Calculated properties

r2SCAN+D3(BJ)+SOC run on WMoGeSi3(010) surface (Cmcm), 7.9 Å film finished: workfunction = 4.53 eV
PBEsol+DMFT run on ilmenite magnesium metatitanate, Bi_Mg, 1 in 8 finished: maximum PM-phase persistent d-shell moment = 0.813 Bohr magnetons, largest instantaneous d-shell magnetic moment = 1.367 Bohr magnetons
r2SCAN+rVV10 run on Sn3GeSe4 (Cmc2_1) finished: ΔEf = -0.40 eV/atom
DFT-r2SCAN run on TiPt3(100) surface (I4/mmm), 9.7 Å film finished: theoretical band gap = 0.00 eV
DFT (LDA) run on Co2Cu5 (R-3m) (remark: doubtful: it includes the strain energy of another functional's geometry) finished: ΔEf = 0.06 eV/atom
DFT-HSE06 run on TiS2 (titanium(IV) sulfide) (I4_1/amd), Gd_Ti, 1 in 8 (remark: doubtful) finished: cell spin magnetic moment = 7 Bohr magnetons, highest spin magnetic moment among all atomic sites = 6.855 Bohr magnetons
SCAN+rVV10 run on MgSn3O4, neutral V_Mg in a sheet, 32-atom cell, from the pure elements (remark: doubtful: it includes the strain energy of another functional's geometry) finished: formation energy = 5.27 eV
DFT-PBEsol run on WRuO4 (Cmmm), neutral Ru_W, 24-atom cell finished: mean density of states in a window of roughly ±0.4 eV centred on EF = 0.483 states/eV per atom
v2-sregTM run on Bi2AsTe(10-10) surface (R-3m), 7.8 Å film finished: workfunction = 4.39 eV
DFT-PBEsol run on CaNb2Ru3 (P4/mmm), Zr_Nb, 1 in 8 finished: mean density of states in a window of roughly ±0.4 eV centred on EF = 0.511 states/eV per atom
EAM (force field) run on AgCu2(110) surface (I4/mmm), 5.7 Å film finished: surface energy γ = 1.15 J m⁻²
DFT-r2SCAN run on MgPt4Pd4 (I4/mmm) finished: ΔEf = -0.28 eV/atom
MS-B86bl run on Nb2Au12ZnNi (I4/mmm) finished: mean density of states in a window of roughly ±0.4 eV centred on EF = 0.943 states/eV per atom
DFT-PBEsol run on V4Mo5(110) surface (I4/mmm), 19.4 Å film finished: mean density of states in a window of roughly ±0.2 eV centred on EF = 0.716 states/eV per atom
PBEsol+D3 run on Sn3Si3N8 (P-6), Bi substituting for Si, 1 in 6 (remark: doubtful) finished: cell spin magnetic moment = 0.312 Bohr magnetons, highest spin magnetic moment among all atomic sites = 0.041 Bohr magnetons
rVV10 run on Hf2TaSSe5 (Cm) finished: theoretical band gap = 0.00 eV
DFT-HSE06 run on CsRhSe2 (R-3m) finished: V/N = 25.2 Å³/atom
DFT-r2SCAN run on GeSi3 (Pmm2) finished: unit-cell parameter a = 3.870 Å, lattice constant b = 6.392 Å, c = 6.693 Å
HISS run on MgSeO4 (magnesium selenate) (I-4), S_O, 1 in 16 finished: theoretical maximum bandgap in the neighbourhood of the Fermi energy = 5.585 eV, theoretical ε(lowest unoccupied) − ε(highest occupied) = 5.585 eV
DFT-PBEsol run on Ta4SiSe8 (F-43m) (remark: without LO-TO splitting) finished: highest optical phonon frequency at Γ = 323 cm⁻¹
PET-OMat-S+D3(BJ) (machine-learned potential) run on Zn3CdHg6S4Te6 (Pm) (remark: doubtful: the cell and its end members may not have kept one structure) finished: mixing energy relative to Cd2Hg3S2Te3 and Zn2Hg3S2Te3 in the R3m structure = 10.70 meV per atom
DFT (LDA) run on VMo2TaS8 (Pmm2), Cr substituting for Mo (site 2 of 2), 1 in 4 finished: mean density of states in a window of roughly ±0.4 eV centred on EF = 0.562 states/eV per atom, cell spin magnetic moment = 0.001 Bohr magnetons, highest spin magnetic moment among all atomic sites = 0.001 Bohr magnetons
r2SCAN+rVV10 run on Mn2NiO8 (P-3), two-dimensional (2D) nanosheet, 3 layers finished: ionization energy = 8.12 eV
DFT-HSE06 run on YSc2PtGa3Ge2 (Amm2) finished: mean density of states in a window of roughly ±0.2 eV centred on EF = 0.363 states/eV per atom